Formula & Symmetry & Theory & Result & expt. \\
\hline
CaAg$_6$F$_8$ & R-3 & r²SCAN & high-frequency dielectric constant ε$_∞$ 3.55; lattice contribution to the static dielectric constant 11.7; refractive index n 1.88; birefringence δ 0.003; normal-incidence reflectance below the band gap 0.094; high-frequency polarizability α$_∞$ 24.0 Å³ per formula unit & - \\
antifluorite Na$_2$Se & Fm-3m & HSE06 & high-frequency dielectric constant ε$_∞$ 3.52; refractive index n 1.88; birefringence δ 0.000; normal-incidence reflectance below the band gap 0.093; high-frequency polarizability α$_∞$ 8.38 Å³ per formula unit & - \\
CuHgSI & Pna2$_1$ & HSE06 & high-frequency dielectric constant ε$_∞$ 6.39; refractive index n 2.53; birefringence δ 0.274; normal-incidence reflectance below the band gap 0.188; high-frequency polarizability α$_∞$ 15.8 Å³ per formula unit & - \\
Ca$_2$La$_2$MgTi$_3$O$_{12}$ & P1 & HSE06 & high-frequency dielectric constant ε$_∞$ 4.65; refractive index n 2.16; birefringence δ 0.032; normal-incidence reflectance below the band gap 0.134; high-frequency polarizability α$_∞$ 30.8 Å³ per formula unit & - \\
Rb$_3$W$_2$Cl$_9$ & P6$_3$/mmc & r2SCAN+U+rVV10 and HSE06 & high-frequency dielectric constant ε$_∞$ 3.11; lattice contribution to the static dielectric constant 2.90; refractive index n 1.76; birefringence δ 0.150; normal-incidence reflectance below the band gap 0.076; high-frequency polarizability α$_∞$ 37.3 Å³ per formula unit & - \\
Ba$_4$Hf$_3$O$_{10}$ & I4/mmm & HSE06 & high-frequency dielectric constant ε$_∞$ 3.99; refractive index n 2.00; birefringence δ 0.006; normal-incidence reflectance below the band gap 0.111; high-frequency polarizability α$_∞$ 31.3 Å³ per formula unit & - \\
Zn7P10 & Fdd2 & r²SCAN & high-frequency dielectric constant ε$_∞$ 12.0; lattice contribution to the static dielectric constant 6.68; refractive index n 3.47; birefringence δ 0.180; normal-incidence reflectance below the band gap 0.305; high-frequency polarizability α$_∞$ 57.4 Å³ per formula unit & - \\
SrSi$_7$P$_{10}$ & P1 & r²SCAN & high-frequency dielectric constant ε$_∞$ 10.2; lattice contribution to the static dielectric constant 6.47; refractive index n 3.19; birefringence δ 0.104; normal-incidence reflectance below the band gap 0.273; high-frequency polarizability α$_∞$ 65.9 Å³ per formula unit & - \\
Ba$_3$MnTa$_2$O$_9$ & P-3m1 & r2SCAN+U and HSE06 & high-frequency dielectric constant ε$_∞$ 4.25; lattice contribution to the static dielectric constant 32.4; refractive index n 2.06; birefringence δ 0.018; normal-incidence reflectance below the band gap 0.120; high-frequency polarizability α$_∞$ 26.2 Å³ per formula unit & - \\
In$_2$TiO$_5$ & Pnma & HSE06 & high-frequency dielectric constant ε$_∞$ 4.60; refractive index n 2.14; birefringence δ 0.117; normal-incidence reflectance below the band gap 0.132; high-frequency polarizability α$_∞$ 12.4 Å³ per formula unit & - \\
VMoO$_5$ & Cm & r2SCAN+U+rVV10 and HSE06 & high-frequency dielectric constant ε$_∞$ 8.04; lattice contribution to the static dielectric constant 5.60; refractive index n 2.84; birefringence δ 1.837; normal-incidence reflectance below the band gap 0.229; high-frequency polarizability α$_∞$ 15.1 Å³ per formula unit & - \\
CaCrTi(PO$_4$)$_3$ & R3c & r2SCAN+U and HSE06 & high-frequency dielectric constant ε$_∞$ 3.10; lattice contribution to the static dielectric constant 7.13; refractive index n 1.76; birefringence δ 0.023; normal-incidence reflectance below the band gap 0.076; high-frequency polarizability α$_∞$ 22.4 Å³ per formula unit & - \\
ZnInCrS$_4$ & Imma & HSE06 & high-frequency dielectric constant ε$_∞$ 6.78; refractive index n 2.60; birefringence δ 0.081; normal-incidence reflectance below the band gap 0.198; high-frequency polarizability α$_∞$ 21.7 Å³ per formula unit & - \\
Bi$_3$InSe$_6$ & Cmc2$_1$ & r2SCAN and r2SCAN+rVV10 & high-frequency dielectric constant ε$_∞$ 14.7; lattice contribution to the static dielectric constant 116; refractive index n 3.84; birefringence δ 0.247; normal-incidence reflectance below the band gap 0.344; high-frequency polarizability α$_∞$ 55.9 Å³ per formula unit & - \\
MoO(PO4) & Pnma & r2SCAN+U and HSE06 & high-frequency dielectric constant ε$_∞$ 3.52; lattice contribution to the static dielectric constant 4.63; refractive index n 1.88; birefringence δ 0.127; normal-incidence reflectance below the band gap 0.093; high-frequency polarizability α$_∞$ 9.77 Å³ per formula unit & - \\
Ca$_4$P$_2$Te & I-42d & r2SCAN and r2SCAN+rVV10 & high-frequency dielectric constant ε$_∞$ 7.62; lattice contribution to the static dielectric constant 10.5; refractive index n 2.76; birefringence δ 0.016; normal-incidence reflectance below the band gap 0.219; high-frequency polarizability α$_∞$ 29.3 Å³ per formula unit & - \\
K$_3$Au$_3$Sb$_2$ & R-3m & r2SCAN and r2SCAN+rVV10 & high-frequency dielectric constant ε$_∞$ 9.83; lattice contribution to the static dielectric constant 5.58; refractive index n 3.14; birefringence δ 0.368; normal-incidence reflectance below the band gap 0.267; high-frequency polarizability α$_∞$ 42.0 Å³ per formula unit & - \\
Mg$_2$(PO$_4$)Cl & Pna2$_1$ & r²SCAN & high-frequency dielectric constant ε$_∞$ 2.64; lattice contribution to the static dielectric constant 4.23; refractive index n 1.62; birefringence δ 0.014; normal-incidence reflectance below the band gap 0.057; high-frequency polarizability α$_∞$ 8.79 Å³ per formula unit & - \\
CuNbO$_3$ & C2/m & r²SCAN & high-frequency dielectric constant ε$_∞$ 5.78; lattice contribution to the static dielectric constant 12.5; refractive index n 2.40; birefringence δ 0.302; normal-incidence reflectance below the band gap 0.170; high-frequency polarizability α$_∞$ 10.1 Å³ per formula unit & - \\
In$_3$GaO$_6$ & Cmc2$_1$ & r²SCAN & high-frequency dielectric constant ε$_∞$ 4.44; lattice contribution to the static dielectric constant 9.73; refractive index n 2.11; birefringence δ 0.040; normal-incidence reflectance below the band gap 0.127; high-frequency polarizability α$_∞$ 15.4 Å³ per formula unit & - \\
AgFe(SO$_4$)$_2$ & C2/m & HSE06 & high-frequency dielectric constant ε$_∞$ 3.13; refractive index n 1.77; birefringence δ 0.050; normal-incidence reflectance below the band gap 0.077; high-frequency polarizability α$_∞$ 15.2 Å³ per formula unit & - \\
Ba$_2$BiNbO$_6$ & R-3 & HSE06 & high-frequency dielectric constant ε$_∞$ 5.11; refractive index n 2.26; birefringence δ 0.018; normal-incidence reflectance below the band gap 0.149; high-frequency polarizability α$_∞$ 21.8 Å³ per formula unit & - \\
Ca$_2$N$_2$S & C2/c & HSE06 & high-frequency dielectric constant ε$_∞$ 5.33; refractive index n 2.31; birefringence δ 0.448; normal-incidence reflectance below the band gap 0.156; high-frequency polarizability α$_∞$ 12.2 Å³ per formula unit & - \\
orthorhombic permanganate of potash & No. 62 & HSE06 & high-frequency dielectric constant ε$_∞$ 2.74; refractive index n 1.66; birefringence δ 0.031; normal-incidence reflectance below the band gap 0.061; high-frequency polarizability α$_∞$ 8.24 Å³ per formula unit & refractive index 1.59 (orthorhombic, at 589 nm, 298 K, anisotropic crystal) \\
YBiO$_3$ & Pnma & HSE06 & high-frequency dielectric constant ε$_∞$ 4.83; refractive index n 2.20; birefringence δ 0.069; normal-incidence reflectance below the band gap 0.140; high-frequency polarizability α$_∞$ 10.1 Å³ per formula unit & - \\
Lu$_2$Ti$_2$O$_7$ & C2/m & HSE06 & high-frequency dielectric constant ε$_∞$ 3.72; refractive index n 1.93; birefringence δ 0.069; normal-incidence reflectance below the band gap 0.100; high-frequency polarizability α$_∞$ 17.7 Å³ per formula unit & - \\
YScN$_2$ & R-3m & r²SCAN & high-frequency dielectric constant ε$_∞$ 10.0; lattice contribution to the static dielectric constant 54.5; refractive index n 3.17; birefringence δ 0.029; normal-incidence reflectance below the band gap 0.271; high-frequency polarizability α$_∞$ 9.32 Å³ per formula unit & - \\
ZnIn$_2$CrF$_6$ & I4/mmm & HSE06 & high-frequency dielectric constant ε$_∞$ 3.51; refractive index n 1.87; birefringence δ 0.033; normal-incidence reflectance below the band gap 0.092; high-frequency polarizability α$_∞$ 16.0 Å³ per formula unit & - \\
CaTa2O3(PO4)2 & C2/c & r²SCAN & high-frequency dielectric constant ε$_∞$ 3.52; lattice contribution to the static dielectric constant 11.8; refractive index n 1.88; birefringence δ 0.061; normal-incidence reflectance below the band gap 0.093; high-frequency polarizability α$_∞$ 23.0 Å³ per formula unit & - \\
CuCr$_3$O$_8$ & C2/m & r2SCAN+U and PBEsol+U & high-frequency dielectric constant ε$_∞$ 10.9; lattice contribution to the static dielectric constant 5.85; refractive index n 3.30; birefringence δ 0.909; normal-incidence reflectance below the band gap 0.286; high-frequency polarizability α$_∞$ 25.8 Å³ per formula unit & - \\
YGaO3 & P63/mmc & HSE06 & high-frequency dielectric constant ε$_∞$ 3.70; refractive index n 1.92; birefringence δ 0.015; normal-incidence reflectance below the band gap 0.100; high-frequency polarizability α$_∞$ 6.99 Å³ per formula unit & - \\
Y$_2$Ag$_2$Te$_3$Se & Cm & r2SCAN and r2SCAN+rVV10 & high-frequency dielectric constant ε$_∞$ 9.41; lattice contribution to the static dielectric constant 8.24; refractive index n 3.07; birefringence δ 0.134; normal-incidence reflectance below the band gap 0.258; high-frequency polarizability α$_∞$ 39.4 Å³ per formula unit & - \\